First-principles data

formula & symmetry & functional & remark & result \\
\hline
Pb5Ge2S5Se2 & No. 160 & r²SCAN & - & m_h* (harmonic average over directions) 0.186 m₀ \\
LuAs2O4Cl & No. 123 & r2SCAN+D3(BJ)-ATM & - & m_h* (harmonic average over directions) 1.047 m₀ \\
AuCs4RbP2 & No. 166 & r²SCAN & - & m_h* (harmonic average over directions) 0.849 m₀ \\
Sr2InSbO6 & C2/m & optB88-vdW & doubtful & m_h* (harmonic average over directions) 2.041 m₀ \\
Sn3CaTe4 & No. 221 & r²SCAN & doubtful: the gap is so narrow that the bands may be inverted & m_h* (harmonic average over directions) 0.036 m₀ \\
Mg5S3SeTe & Imm2 & GGA-PBEsol & doubtful & m_h* (harmonic average over directions) 0.635 m₀ \\
CaYAgS3 & C2/m & GGA-PBEsol & doubtful & m_h* (harmonic average over directions) 0.408 m₀ \\
RbCN & No. 59 & GGA-PBEsol & - & m_h* (harmonic average over directions) 3.282 m₀; VRH shear modulus G 4.34 GPa; aggregate Young's modulus Y (VRH) 11.89 GPa; Poisson's ratio (Voigt–Reuss–Hill average) 0.368; longitudinal acoustic velocity (polycrystalline average) 2.943 km s⁻¹ \\
GaAlBaPo4 & No. 23 & r2SCAN+rVV10 & - & m_h* (harmonic average over directions) 0.225 m₀ \\
PoSe2 & C2/m & HLE17 & - & m_h* (harmonic average over directions) 0.320 m₀ \\
Zn2HgSbI3 & Pm & r²SCAN & - & m_h* (harmonic average over directions) 0.209 m₀ \\
ZnBe4S5 & No. 160 & r²SCAN & - & m_h* (harmonic average over directions) 0.617 m₀ \\
Ga4Pb3MgO10 & No. 1 & MS-B86bl & - & m_h* (harmonic average over directions) 2.162 m₀ \\
SnBiO2Cl & I4mm & rev-vdW-DF2 & doubtful & m_h* (harmonic average over directions) 2.664 m₀ \\
ordered CdIn1.5Ga0.5O4 & No. 166 & GGA-PBEsol & doubtful & m_h* (harmonic average over directions) 1.500 m₀ \\
GaBP2 & No. 115 & r²SCAN & - & m_h* (harmonic average over directions) 0.244 m₀ \\